Calculated properties

Calculations on cubic barium titanium oxide with PW91 yield an energy per atom referenced to the Amm2 structure of 9.84 meV per atom.